Q: What does rev-vdW-DF2 give for the reaction Ti(N(CH3)2)2Cl2* → Ti(N(CH3)2)Cl2* + N(CH3)2* on Al-terminated Al3Ti(110) precovered with 5.0 C2H5 per nm² (periodic surface cell of 1.4 square nanometres) (remark: the barrier may be too high, as the path starts above the reactants' lowest state; the saddle has no imaginary mode on a rigid slab; the program warned about an electronic state; the layer rearranges into a higher form than its reference, and a lower one may exist)?
A: The Ti-N distance in the transition state (breaking bond) is 3.13 Å and the zero-point correction to the forward barrier is 0.02 eV.

Task: estimate the rev-vdW-DF2 result for the reaction Ti(N(CH3)2)4* → Ti(N(CH3)2)3* + N(CH3)2* on Si-terminated C54-TiSi2(111) precovered with 13.2 H per nm² (1.82 nm² cell) (remark: the layer has a lower arrangement that the search missed; the surface itself rearranges; counts from the reactant's rearranged layer; the top may be too high, as its layer is in a higher form than the reactant's; the search may have missed a lower arrangement of the layer; may include a further rebuilding of the surface).
Answer: Ti-N distance in the transition state (breaking bond) 3.35 Å, magnitude of the transition state's imaginary frequency (rigid slab) 55 cm-1, net Bader charge on the adsorbate in the transition state -0.56 e and zero-point correction to the forward barrier 0.06 eV

Q: What does rev-vdW-DF2 give for the reaction Ti(N(CH3)2)4* → Ti(N(CH3)2)3* + N(CH3)2* on Si/Ti-terminated Ti5Si3(0001) (remark: the program warned about an electronic state)?
A: The Ti-N distance in the transition state (breaking bond) is 2.80 Å, the magnitude of the transition state's imaginary frequency (rigid slab) is 89 cm-1, the net Bader charge on the adsorbate in the transition state is -0.62 e and the zero-point correction to the forward barrier is -0.12 eV.